DFT results

* alpha-cristobalite SiO2 (101) surface carrying 4.9 × 10¹⁴ single silanols/cm², band of the O-H stretch of OH bonded to Si (one mode per cell) at the reacting site before the step O-SiMe3* + SiH(NMe2)3 → O-SiH(NMe2)2* + SiMe3(NMe2) (earlier: SiMe3(NMe2) binds at O-H and loses NMe2 as HNMe2), cell area 1.6 nm²: rev-vdW-DF2 (remark: such values missed their lab check in r2SCAN+rVV10) wave number (harmonic) 3653 cm-1